When CoRhPt4 (Cmmm) is calculated with AM05, the magnetic moment is 0.57 μB per atom. When CrPt2In (P4/mmm) (-2.4% biaxial strain in the (001) plane) is calculated with WC, the magnetic moment is 0.00 μB per atom. We ran r2SCAN+SOC on MgCoFe2B (P4/mmm) and found that its magnetic moment is 1.16 μB per atom. We ran DFT-PBEsol on Pt5NiCu4 (P4/mmm) and found that its magnetic moment is 0.16 μB per atom. We ran r2SCAN+rVV10 on TiNb2WSe8 (Pmm2) (remark: doubtful) and found that its magnetic moment is 0.13 μB per atom. We ran MS-PBEl on CoAg2PdIn2 (P3m1) and found that its magnetic moment is 0.31 μB per atom. We ran DFT-PBEsol on Cs3RbRhO4 (Cm) (+3.6% shear strain between [010] and [100]) and found that its magnetic moment is 0.33 μB per atom. We ran DFT (r2SCAN) on Mo7Ni (Im-3m) (on the lattice of Ta7Ni) and found that its magnetic moment is 0.00 μB per atom. We ran HSE06+D3 on MoClI3 (P63mc) and found that its magnetic moment is 0.40 μB per atom. We ran hybrid DFT (HSE06) on γ-manganese monosulfide (remark: not the ground state) and found that its magnetic moment is 2.50 μB per atom. We ran BEEF-vdW on VTe5 (Cmcm) and found that its magnetic moment is 0.17 μB per atom. When Fe6SiC2F6 (P-31m) (on the lattice of Ti6SiC2F6) is calculated with r2SCAN+rVV10, the magnetic moment is 1.34 μB per atom.